Calculated properties

Task: estimate the r2SCAN result for Sc3Ni2Ga3 [P-62m].
Answer: interband ε2 (0.5 eV) 70, interband ε2 (0.75 eV) 43, interband ε2 (1 eV) 49, interband ε2 (1.25 eV) 28, interband ε2 (1.5 eV) 28 and interband ε2 (2 eV) 16

Q: What does r2SCAN give for ScAlB4 [Cmmm]?
A: The interband ε2 (3 eV) is 12 and the interband ε2 (5 eV) is 9.5.

Task: estimate the r2SCAN result for Sr2Mg4AgAu3 [P-4m2].
Answer: interband ε2 (3 eV) 2.6 and interband ε2 (5 eV) 4.0

Task: estimate the r2SCAN result for Ba2AgAu3In4 [P-4m2].
Answer: interband ε2 (3 eV) 5.6 and interband ε2 (5 eV) 5.9